DFT results

Compound, System, Theory, Remark, Result
amorphous Ga-Zn oxide (Ga:Zn = 5:1), "Ga atom (with a share of the trapped electrons; neighbours O at 1.89, 1.90 and 1.93 Å; nearest metal Ga at 2.63 Å; 1.65 Å from the defect) at an O vacancy (charge 0; the missing O was bonded to 3 Ga; nearest metals Ga at 1.6 Å, Ga at 1.7 Å, Ga at 2.3 Å, Ga at 3.2 Å and Ga at 3.3 Å)", LAK ΔSCF on r²SCAN geometries, not checked against measurements; a learned potential made the glass; includes a lasting rearrangement of the glass, ΔBE(Ga 2p) relative to the Ga mean in the defect-free film -0.25 eV
beta-gallium(III) oxide, "S_{O} center, charge +4, on the O site with 3 Ga at 1.84 to 1.94 Å, atom: Ga with 4 O at 1.86 to 2.06 Å and 1 S at 2.39 Å, 2.3 Å from the defect", r²SCAN ΔSCF, "such values missed their lab check, which had only other elements; metastable, as the same atoms form a lower defect", "ΔEB(Ga 2p) relative to the same site in the perfect lattice 2.06 eV; ΔEB(Ga 2p) relative to the perfect-crystal Ga site average 2.01 eV; Ga 2p BE shift due to initial-state effects, relative to the same lattice site in the pristine bulk 2.31 eV; final-state term of the Ga 2p CLS (referenced to the equivalent site in the defect-free bulk) -0.25 eV"
wurtzite gallium(III) nitride, "Cu_{Ga} center, charge -2, atom: Ga with 4 N at 1.88 to 1.98 Å, 3.2 Å from the defect", r²SCAN ΔSCF, "such values missed their lab check, which had only other elements", Ga 2p XPS chemical shift relative to the defect-free host -0.98 eV; initial-state Ga 2p binding-energy shift with respect to the pristine crystal -0.95 eV; core-hole screening component of the gallium 2p XPS chemical shift vs. the defect-free crystal -0.03 eV
amorphous indium-gallium oxide (1:2 In:Ga), "Ga atom (with a share of the trapped electrons; neighbours O at 1.85, 1.86 and 2.00 Å; nearest metal In at 2.79 Å; 1.47 Å from the defect) at an O vacancy (charge 0; the missing O was bonded to 2 In and 1 Ga; nearest metals Ga at 1.5 Å, In at 1.8 Å, In at 2.3 Å, Ga at 3.4 Å and Ga at 3.4 Å)", HSE06 ΔSCF on r²SCAN geometries, not checked against measurements; a learned potential made the glass, ΔBE(Ga 2p) relative to the Ga mean in the defect-free film -0.44 eV
amorphous In-Ga-Zn oxide (In:Ga:Zn = 2:3:1), metal atom (of those within 4 Å) whose 1s level changes most at an O vacancy (charge +2), LAK ΔSCF on r²SCAN geometries, "not checked against measurements; a learned potential made the glass; without the cell's charged background, about 0.2 eV higher per unit of positive charge; some sites include a lasting rearrangement of the glass", average Ga 2p chemical shift at 18 gallium sites from the mean gallium binding energy in the defect-free film 0.36 eV; Ga 2p binding energy minus its mean value in the defect-free film (minimum over 18 Ga sites) -0.36 eV; Ga 2p core-level binding energy shift relative to the Ga average in the defect-free film (maximum over 18 sites where the atom is Ga) 0.99 eV; average In 3d chemical shift at 14 indium sites from the mean indium binding energy in the defect-free film 0.51 eV; In 3d binding energy minus its mean value in the defect-free film (minimum over 14 In sites) -0.27 eV; In 3d core-level binding energy shift relative to the In average in the defect-free film (maximum over 14 sites where the atom is In) 1.09 eV
amorphous phase of InGaZnO4 (270 K/ps quench), metal with a share of the trapped electrons at an O vacancy holding one H (charge -1; with two electrons trapped on metals), LAK ΔSCF on r²SCAN geometries, "not checked against measurements; a learned potential made the glass; without the cell's charged background, about 0.2 eV higher per unit of positive charge; most sites may ionize in a larger cell; some sites include a lasting rearrangement of the glass; most sites are probably less stable than at charge +1", average Ga 2p chemical shift at 7 gallium sites from the mean gallium binding energy in the defect-free film -0.78 eV; Ga 2p binding energy minus its mean value in the defect-free film (minimum over 7 Ga sites) -1.50 eV; Ga 2p core-level binding energy shift relative to the Ga average in the defect-free film (maximum over 7 sites where the atom is Ga) -0.31 eV
amorphous In-Ga-Zn oxide (In:Ga:Zn = 1:4:1), "Ga atom (neighbours O at 1.89, 1.93, 2.02 and 2.05 Å; H at 1.56 Å; nearest metal Ga at 3.01 Å; 1.56 Å from the defect) at interstitial H (charge -1; as H on metal; nearest metals Ga at 1.6 Å, Zn at 2.7 Å, Ga at 3.1 Å, Ga at 3.2 Å and Zn at 3.3 Å)", LAK ΔSCF on r²SCAN geometries, "not checked against measurements; a learned potential made the glass; usually not the lowest form at this charge; without the cell's charged background, about 0.2 eV higher per unit of positive charge", ΔBE(Ga 2p) relative to the Ga mean in the defect-free film -0.72 eV
amorphous indium-gallium oxide (1:5 In:Ga), "Ga atom (neighbours O at 1.83, 1.86 and 1.87 Å; H at 1.58 Å; nearest metal Ga at 2.93 Å; 1.58 Å from the defect) at an O vacancy holding two H (charge 0; as two H on metals; the missing O was bonded to 3 Ga; nearest metals Ga at 1.9 Å, Ga at 2.0 Å, Ga at 2.1 Å, Ga at 3.7 Å and Ga at 3.9 Å)", LAK ΔSCF on r²SCAN geometries, not checked against measurements; a learned potential made the glass, ΔBE(Ga 2p) relative to the Ga mean in the defect-free film 0.18 eV
non-crystalline In–Ga–Zn oxide with [In]:[Ga]:[Zn] = 3:2:1, "Ga atom (neighbours O at 1.80, 1.81, 1.91 and 2.08 Å; nearest metal Ga at 3.08 Å; 2.22 Å from the defect) at an O vacancy (charge +2; the missing O was bonded to 1 In, 1 Ga and 1 Zn; nearest metals Ga at 2.2 Å, In at 2.5 Å, Zn at 2.6 Å, In at 3.1 Å and Ga at 3.5 Å)", r²SCAN ΔSCF, "not checked against measurements; a learned potential made the glass; without the cell's charged background, about 0.2 eV higher per unit of positive charge", ΔBE(Ga 2p) relative to the Ga mean in the defect-free film 0.85 eV
non-crystalline In–Ga–Zn oxide with [In]:[Ga]:[Zn] = 1:2:1, "Ga atom (neighbours O at 1.84, 1.86 and 1.87 Å; H at 1.60 Å; nearest metal Zn at 3.01 Å; 1.6 Å from the defect) at an O vacancy holding one H (charge +1; as H on metal; the missing O was bonded to 2 Ga and 1 Zn; nearest metals Ga at 1.7 Å, Zn at 2.2 Å, Ga at 2.9 Å, Ga at 3.0 Å and Zn at 3.3 Å)", HSE06 ΔSCF on r²SCAN geometries, "not checked against measurements; a learned potential made the glass; includes a lasting rearrangement of the glass; without the cell's charged background, about 0.2 eV higher per unit of positive charge", ΔBE(Ga 2p) relative to the Ga mean in the defect-free film 0.07 eV
non-crystalline In–Ga–Zn oxide with [In]:[Ga]:[Zn] = 3:1:1, metal atom (of those within 4 Å) whose 1s level changes most at interstitial H (charge +1), HSE06 ΔSCF on r²SCAN geometries, "not checked against measurements; a learned potential made the glass; without the cell's charged background, about 0.2 eV higher per unit of positive charge", average Ga 2p chemical shift at 4 gallium sites from the mean gallium binding energy in the defect-free film 0.15 eV; Ga 2p binding energy minus its mean value in the defect-free film (minimum over 4 Ga sites) -0.01 eV; Ga 2p core-level binding energy shift relative to the Ga average in the defect-free film (maximum over 4 sites where the atom is Ga) 0.29 eV